Computed values

1. Zr2Pb2B in P-3m1: r2SCAN meta-GGA total magnetic moment per atom 0.00 μ_B/atom